With r²SCAN+rVV10, we obtain for LiSrN (space group P42/mmc) a magnetic moment per atom of 0.00 Bohr magnetons per atom.
With LAK, we obtain for LiSnP (space group P63mc) a heat of formation of -0.31 eV per atom.
With r2SCAN meta-GGA, we obtain for LaInSn2 (space group P4/mmm) a magnetic moment per atom of 0.00 Bohr magnetons per atom.
Calculations on NiRuBeSi (space group F-43m) with phonons alone in r²SCAN, at 300 K yield an electronic mean free path ℓ at T = 300 K calculated with r²SCAN of 14.7 nm.
Calculations on TaHgPbBi (space group P4/nmm) with r2SCAN meta-GGA yield a magnetic moment per atom of 0.00 Bohr magnetons per atom.
Calculations on PrScCl6 (space group P-6) with r²SCAN+rVV10 yield a heat of formation of -2.51 eV per atom.
Calculations on Mg2BeCl6 (space group C2) with r²SCAN+rVV10 yield a ρ_calc of 2.43 g/cm^3 and an E_coh per atom of 3.70 eV per atom.
With r2SCAN meta-GGA, we obtain for HfTiV2Ga2 (space group Amm2) a transport spin polarization (negative if minority spins dominate) of 16 %.
Calculations on Na2TlBO3 (space group Pmmn) with r2SCAN meta-GGA yield an electron effective mass m* of 0.67 m_0.
Calculations on KNa3(SO4)2 (space group P-3m1) with r²SCAN+rVV10 yield a magnetic moment per atom of 0.00 Bohr magnetons per atom.
With r2SCAN meta-GGA, we obtain for SrAl2Si2 (space group P-3m1) a mean atomic volume of 22.6 A^3/atom.
Calculations on SrAu5 (space group P6/mmm) with isotropic Eliashberg theory in PBEsol yield an isotropic Eliashberg Tc of 0.0 K.
With HSE06 with spin-orbit coupling, we obtain for aurous chloride (space group P42/ncm) a calculated bandgap energy of 2.74 eV.
With DD-RSH-CAM with spin-orbit coupling, we obtain for B3 beryllium selenide a calculated lowest direct band-to-band transition energy minus band gap in DD-RSH-CAM of 1.99 eV.
Calculations on Li2CuAlAs2 (space group P-4m2) with HSE06 hybrid DFT yield a calculated bandgap energy of 1.24 eV.
With r2SCAN meta-GGA, we obtain for the Li2Ti3Ag4Cd (001) surface (space group P4/mmm) an E_surf of 0.80 J/m^2.
With HSE06 hybrid DFT, we obtain for 1T-zirconium disulphide a calculated Eg^dir of 2.59 eV.
With r²SCAN+rVV10, we obtain for CuNbTe2 (space group P21/m) a ρ_calc of 7.67 g/cm^3, a decomposition energy (negative if stable) of 4 meV per atom, an E_coh per atom of 4.38 eV per atom and a density of states at the Fermi level of 0.32 per eV per atom.
With r²SCAN+rVV10, we obtain for BeSn2OF4 (space group C2/m) a heat of formation of -2.57 eV per atom.
Calculations on ZrTi3H4 (space group Cmmm) with r2SCAN meta-GGA yield a heat of formation of -0.42 eV per atom.
With HSE06+D3, we obtain for MgIn2Se4 (space group R-3m) a calculated Eg^dir of 1.39 eV, a ρ_calc of 5.19 g/cm^3 and a decomposition energy (negative if stable) of -7 meV per atom.
Calculations on Y2ThSbO4 (space group P4/mmm) with r²SCAN+rVV10 yield a magnetic moment per atom of 0.00 Bohr magnetons per atom.
Calculations on Li2CdTeI2 (space group Imm2) with HSE06 hybrid DFT yield a calculated bandgap energy of 3.26 eV.
Calculations on PbZnF6 (space group R-3) with r2SCAN meta-GGA yield a Fröhlich electron–LO-phonon coupling constant α for the conduction band of 3.62, an electron Fröhlich polaron binding energy E_pol of 150.7 meV, a hole Fröhlich coupling constant α of 8.16, a mean longitudinal optical phonon energy ħω_LO of 40 meV, a clamped-ion dielectric constant ε∞ for polaron modeling of 2.69 and an ε_static (polaron model input) of 7.3.